First-principles data

When TaVN2 (space group Pmma) is calculated with PBEsol, the density of states within about 0.2 eV of the Fermi level is 0.364 states/eV per atom, the shear modulus (Hill average) is 223.5 GPa, the Young's modulus (Hill average) is 550.1 GPa, the Poisson's ratio (Hill average) is 0.231, the longitudinal speed of sound in a polycrystal is 7.531 km/s and the transverse speed of sound in a polycrystal is 4.456 km/s.
We ran AM05+SOC on SiGe4C (space group P3m1) and found that its density of states within about 0.2 eV of the Fermi level is 0.083 states/eV per atom.
We ran r²SCAN on IrZnCuGa (space group F-43m) and found that its density of states within about 0.2 eV of the Fermi level is 0.371 states/eV per atom, its mean Fermi velocity is 8.471 10⁵ m/s, its Drude plasma energy (mean over directions) is 7.413 eV and its resistivity times mean free path, ρλ (mean over directions) is 7.966 10⁻¹⁶ Ω m².
When Sc2SbS (space group R3m) is calculated with LDA, the density of states within about 0.2 eV of the Fermi level is 0.619 states/eV per atom and the mean Fermi velocity is 3.034 10⁵ m/s.
We ran LDA (VWN) on CaPd2PSb (space group I4mm) and found that its density of states within about 0.2 eV of the Fermi level is 0.381 states/eV per atom.
We ran PBEsol on Ga2InNSb2 (space group Imm2) and found that its density of states within about 0.2 eV of the Fermi level is 0.093 states/eV per atom, its shear modulus (Hill average) is 32.79 GPa, its Young's modulus (Hill average) is 84.62 GPa, its Poisson's ratio (Hill average) is 0.290, its longitudinal speed of sound in a polycrystal is 4.263 km/s and its transverse speed of sound in a polycrystal is 2.317 km/s.
We ran WC on ZnTl2 (space group I4/mcm) (with the lattice vectors of ZnIn2) and found that its density of states within about 0.2 eV of the Fermi level is 0.371 states/eV per atom.
When Hf3Ni2Ga (space group P4/mmm) is calculated with PBEsol, the density of states within about 0.2 eV of the Fermi level is 0.747 states/eV per atom, the shear modulus (Hill average) is 48.13 GPa, the Young's modulus (Hill average) is 130.0 GPa, the elastic constant C11 is 204.4 GPa, the elastic constant C12 is 120.5 GPa and the elastic constant C13 is 112.6 GPa.
We ran r2SCAN+SOC on TiPdRhGa (space group I-4m2) and found that its density of states within about 0.2 eV of the Fermi level is 0.355 states/eV per atom and its mean Fermi velocity is 2.509 10⁵ m/s.
When PdNiSn4 (space group P4/mmm) (under 2 GPa) is calculated with LDA (VWN), the density of states within about 0.2 eV of the Fermi level is 0.443 states/eV per atom.
When ReWSe2Te2 (space group P3m1) is calculated with SCAN, the density of states within about 0.2 eV of the Fermi level is 0.342 states/eV per atom, the spin polarisation near the Fermi level is 81.32 % and the largest spin moment on one atom is 0.915 μB.
We ran r2SCAN-L on Al4Se3Po2 (space group C2/m) and found that its density of states within about 0.2 eV of the Fermi level is 0.278 states/eV per atom.